wurtzite BeO, arsenic interstitial (Asᵢ), charge +3, no free-carrier scattering, 1e20 defects/cm³, averaged over directions; PBEsol (partly with r²SCAN force constants) + T-matrix and Boltzmann transport (remark: the same calculation in r2SCAN missed its lab check on dopants that give free carriers; the defect's scattering is probably a little low); lattice thermal conductivity κL at room temperature with the defect modeled as a massless force-constant perturbation 121 W/(m K)
amorphous 3:1:2 indium-gallium-zinc oxide, In atom (with a share of the trapped electrons; neighbours O at 2.18, 2.24 and 2.33 Å; nearest metal Zn at 3.04 Å; 1.95 Å from the defect) at an O vacancy holding one H (charge -1; as H on metal; the missing O was bonded to 3 In; nearest metals In at 1.9 Å, In at 2.2 Å, In at 2.2 Å, Zn at 3.5 Å and Zn at 3.5 Å); r²SCAN (remark: a learned potential made the glass; it may ionize in a larger cell; metals trap two of the electrons, and in HSE06 such forms are almost never as stable as charge +1; includes a lasting rearrangement of the glass); ns(defect) − ns(no defect) within the same atom's sphere 0.34
gallium zinc oxide (amorphous, 1 Ga per 2 Zn), O atom (bonded to 1 Ga and 2 Zn at 1.87 to 1.92 Å), defect-free, quenched sample 5; r²SCAN with semicore states (remark: such values missed their lab check; a learned potential made the glass); nuclear quadrupole coupling constant C_Q of ¹⁷O 4.68 MHz
an O vacancy with added H near the interface of monoclinic HfO2(001) on amorphous SiO2, 2.5 Å into the monoclinic HfO2 from interface 1; HSE (remark: one site in one model; the passivant doesn't stay bonded at the defect; a nearby site is lower; a lower state of another sort isn't counted; its depth differs with its charge; this method missed its lab check); defect level (+3/+1) measured from the valence band edge of monoclinic HfO₂ 2.71 eV
cubic Mo₃Si (space group Pm-3n, cubic), vacancy-mediated migration of silver, on Mo's site, paired with a vacancy of Mo; r²SCAN (remark: this method missed its lab check; an upper bound); activation energy of diffusion at a fixed vacancy concentration 1.90 eV
the reactant complex of the gas-phase abstraction Ni(Me-amd)2 + CH3 → Ni(CH3NC(CH3)NCH2)(Me-amd) + CH4, doublet; Me-amd: N,N'-dimethylacetamidinate; r²SCAN-D4//ωB97X-D3(BJ) (remark: not checked against measurements); H − H(separated reactants) at 298 K -59.0 kJ mol⁻¹
monoclinic HfO₂ (space group P2₁/c, monoclinic), fluorine–niobium defect pair (Fᵢ–Nb_Hf), charge +1, spin 1/2, about C1 symmetry, nucleus: Hf with 7 O at 2.06 to 2.22 Å, 2.18 Å from the atom with the most spin; PBEsol on HSE06 geometries (remark: the isotropic part lacks core polarization); Hf-177 isotropic HFCC -14.9 MHz; ¹⁷⁷Hf anisotropic hyperfine parameter b (A∥ = a + 2b) -0.58 MHz
reaction Co(iPr-dad)2* → Co(CH3CH(CH3)NCHCNCH(CH3)CH3)(iPr-dad)* + H* on Co/Si-terminated CoSi(100) precovered with 1.9 N(CH3)2 per nm², 1.56 nm² cell, iPr-dad: 1,4-diisopropyl-1,4-diazabutadiene; RPBE//rev-vdW-DF2 (remark: any barrier to entering the layer is left out; the top lies below the separated reactants or products); transition-state energy relative to the gas-phase reactant 1.99 eV
cubic CoSi₂ (space group Fm-3m, cubic), free-standing [110] NW (diameter 1.94 nm), 89 atoms per repeat, as Co30Si59; RPBE on rescaled r²SCAN geometries (remark: not checked against measurements); excess energy with respect to bulk at 0 K with metallic cobalt as the reference for surplus atoms 0.265 eV/atom; surface energy per nominal area at 0 K (excess atoms referenced to Co metal) 1.61 J/m²
bare θ-TaN(0001), ending in Ta, C atom (in C3H7O; bonded to 3 H and C; one of 2 alike) of reacted iPrOH (split into C3H7O (on Ta) and H (on Ta)), coverage 1.12 per nm²; r²SCAN on r²SCAN+rVV10 geometries (remark: the surface is metastable, as it has a lower form; other products may be lower); ground-state Bader charge of C -0.05 e; QTAIM charge of C in the presence of the core hole, including the hole's charge -1.17 e; adsorbate Bader electron gain in the core-hole state (overstates charge transfer) 0.35
NH₂NH* on C₆H₆-precovered Mo(321), 1.2 C₆H₆ nm⁻², 1.67 nm² cell; rev-vdW-DF2; nearest-neighbour N_ads–Mo_surf distance 2.15 Å; longest nitrogen-hydrogen bond length in the adsorbate 1.03 Å; length of the N–N bond in the adsorbed state 1.44 Å
cubic Ni₃Si (space group Pm-3m, cubic), Rh in solid solution, rich limits set by the pure elements or spontaneous vacancies, ignoring other compounds; RPBE on r²SCAN geometries (remark: not checked against measurements); equilibrium interstitial diffusion activation energy Q in the Ni-rich limit, measured from its lowest-energy site 4.12 eV; equilibrium interstitial diffusion activation energy Q in the Si-rich limit, measured from its lowest-energy site 4.69 eV
Si₂H₆* → SiH₃SiH₂* + H* on Cl-precovered, Si-terminated NiSi₂(111) (9.5 Cl/nm²), 1.15 nm² cell; harmonic transition-state theory on r²SCAN+rVV10//rev-vdW-DF2 (remark: the same calculation in rev-vdW-DF2 missed its lab check on clean surfaces' barriers; the surface itself rearranges; the layer rearranges into a higher form than its reference, and a lower one may exist); decadic logarithm of the forward rate coefficient in s⁻¹ at 200 °C -5.4; decadic logarithm of the forward rate coefficient in s⁻¹ at 300 °C -2.4; decadic logarithm of the forward rate coefficient in s⁻¹ at 400 °C -0.4; log10 of the reverse reaction rate per site in s⁻¹ at unit coverages and 300 °C 4.8; decadic logarithm of the reactive sticking coefficient at 300 °C in the absence of blocking by the layer -15.3
2H-MoSe2 (space group P63/mmc), Ag on Mo's site; HSE (remark: less sure for a partly filled d or f shell; a charge may not be stable); trap level Et − Ev (-/2-) 1.15 eV; trap depth Ec − Et (-/2-) 0.26 eV
a shorted capacitor of wurtzite Al0.67Sc0.33N (0001) between Mo(110) electrodes, 8 cation planes thick, ordered alloy with zigzag chains of the rarer cation, bcc Mo strained to fit the film, abrupt single-domain model, with Al in place of all the outermost cations at its top interface, polarized away from the top interface; PBEsol on r²SCAN+rVV10 geometries (remark: not checked against measurements); Δ(E_CBM − EF) at the top interface relative to the stoichiometric termination -0.09 eV
N on O's site near the interface of SiO2 on the polar faces of Al0.25Ga0.75N, 1.3 Å into the amorphous SiO2 from interface 1, the metal face, (0001), of Al0.25Ga0.75N against SiO2, at a site bonded to 1 Ga + 2 Si; HSE (remark: one site in one model; this method missed its lab check); isotropic hyperfine coupling constant A_iso of the 14N nucleus with the most spin density, charge state 0 32.6 MHz
w-AlN, titanium–calcium defect pair (TiAl–CaAl), charge +1, spin 1/2, about C1 symmetry, nucleus: Al with 4 N at 1.86 to 1.94 Å, 1.94 Å from the atom with the most spin; r²SCAN on HSE06 geometries; aluminum-27 nuclear quadrupole coupling eQV_zz/h 8.87 MHz; spin-up minus spin-down electron count in the atom's Voronoi cell -0.003 electrons
cubic BN (space group F-43m, cubic), boron-on-nitrogen antisite defect (BN), charge 0, spin 1, about Cs symmetry, nucleus: B with 4 N at 1.56 to 1.57 Å, 3.97 Å from the atom with the most spin, mean of 4 alike; HSE (remark: the ground state is unsure; in a test radical the isotropic part was over 25% off the all-electron value); isotropic component of the boron-11 hyperfine interaction 4.68 MHz; ¹¹B anisotropic hyperfine constant b (A∥ = a + 2b) 1.09 MHz
the reaction Ru(CH2CHCH2)2(cod)* → Ru(CH2CHCH2)(cod)* + CH2CHCH2* on Ru(0001) precovered with 1.9 CH2CHCH2 per nm², 1.59 nm² cell, cod: 1,5-cyclooctadiene; harmonic transition-state theory on optB88-vdW//rev-vdW-DF2 (remark: the same calculation in rev-vdW-DF2 missed its lab check on clean surfaces' barriers; the path may rise further; a lower path may have been missed; only an estimate, as no saddle converged; may be too fast, as any rise to the separated fragments isn't counted); decadic logarithm of the forward rate coefficient in s⁻¹ at 200 °C 7.8; decadic logarithm of the forward rate coefficient in s⁻¹ at 300 °C 8.8; decadic logarithm of the forward rate coefficient in s⁻¹ at 400 °C 9.4
4H-SiC, carbon–silicon defect pair (Cᵢ–Si_C), 4H polytype, charge +1, spin 1/2, on the quasi-cubic site of C, about Cs symmetry, nucleus: C with 1 C at 1.43 Å and 3 Si at 1.81 to 1.85 Å, 1.43 Å from the atom with the most spin; HSE (remark: this charge is never the stable one); A(¹³C) principal value (smallest in magnitude) -0.15 MHz; middle principal component of the carbon-13 HFC tensor (ordered by magnitude) -19.9 MHz; principal ¹³C hyperfine coupling constant of largest magnitude -22.9 MHz; core polarisation term of the ¹³C isotropic HFCC -6.03 MHz
amorphous InGaZnO4 of low density (4.75 g/cm³), Ga atom (neighbours O at 1.83, 1.84, 1.89 and 1.92 Å; nearest metal In at 3.09 Å; 4.25 Å from the defect) at an O vacancy with one H 4.1 Å away (charge 0; as H on metal; the missing O was bonded to 1 In and 2 Ga; the metals nearest to the vacant site are In at 1.7 Å, Ga at 2.3 Å, Zn at 2.3 Å, Zn at 3.8 Å and Ga at 3.8 Å); r²SCAN (remark: not checked against measurements; a learned potential made the glass; this method's Ga and In couplings were 30 to 70% too small in two measured radicals; the isotropic part lacks core polarization; this form is never the stable one in HSE06); a_iso for ⁶⁹Ga 48.4 MHz; ⁶⁹Ga hyperfine tensor eigenvalue closest to zero 45.5 MHz; intermediate-magnitude principal value of the ⁶⁹Ga hyperfine tensor 45.8 MHz; ⁶⁹Ga hyperfine coupling Azz (largest-magnitude principal value) 53.8 MHz
IrF4 adsorbed on Ir(100); optB88-vdW//rev-vdW-DF2 (remark: the same calculation in rev-vdW-DF2 missed its lab check on binding energies); free energy of adsorption with harmonic vibrational contributions at 200 °C and 10 Pa -1.80 eV; free energy of adsorption with harmonic vibrational contributions at 300 °C and 10 Pa -1.53 eV; free energy of adsorption with harmonic vibrational contributions at 400 °C and 10 Pa -1.26 eV
combined attack of HF and H₃O⁺ on a ScCl₂(H₂O)-NHSc(OH)₂(H₂O) cluster representing ScN with Sc–N bond rupture in aqueous medium, 3 further explicit waters, etchant at 1 mol/L, its parts already together, a path on which the metal first binds the new group; ωB97M-V/SMD//B3LYP-D4 (remark: this method missed its lab check; no saddle was found, so a constrained structure stands in for it; a structure keeps a stray imaginary mode; includes the metal's uptake of water; the metal may hold too few waters; forms with a further bridge, which can be much lower, were left out); Gibbs free energy change ΔG on going from the separated reactants to the second TS (Sc–N scission) at 25 °C -141.0 kJ mol⁻¹
GaAs (F-43m) with B replacing 1.56% of the Ga atoms (3.4×10²⁰ cm⁻³), periodic array of neutral dopants, at the undoped r2SCAN lattice, no spin-orbit coupling; r²SCAN (remark: not checked against measurements); rms electron–defect scattering matrix element of the dopant multiplied by supercell volume Ω, for q = 0.96 Å⁻¹ at 0.43 eV from the conduction band edge 100 eV Å³